Computed values

Ca3As2P [P-62m, no. 189] by DFT-HSE06 => softest optical mode frequency at q = 0 (negative if unstable) 91.64 cm⁻¹
ideal β-cristobalite GeO2 by DFT-PBEsol => Γ-point frequency of the computational cell's topmost phonon branch 1082 cm⁻¹
Mn-Fe-Al compound MnFeAl2 [P4/mmm, no. 123] by DFT-PBEsol => unit-cell parameter a 2.851 Å, c-axis lattice parameter 5.914 Å, crystal density 5.691 g/cm^3, mean nearest-neighbour distance 2.469 Å, average nearest-neighbor distance around Fe (CN = 8) 2.436 Å
L21 ZrCu2In by PET-OMAD-S (machine-learned potential) => softest optical mode frequency at q = 0 (negative if unstable) 130.5 cm⁻¹
CsZnInF6 (cesium zinc indium fluoride) [P312, no. 149] by SevenNet-l3i5 (machine-learned potential) => ΔE_f -2.61 eV atom⁻¹
RbBrF6 [R-3m, no. 166], biaxially strained by +1.5% in the (10-10) plane by WC => softest optical mode frequency at q = 0 (negative if unstable) -54.42 cm⁻¹
TiSi3C4 [Cm, no. 8] by r2SCAN+D3(BJ)-ATM => harmonic average of the effective mass of holes over crystal directions 0.931 m₀
Hg2Zn3Se4Te [R3m, no. 160], biaxially strained by -1% in the (0001) plane by DFT-r2SCAN => softest optical mode frequency at q = 0 (negative if unstable) 16.29 cm⁻¹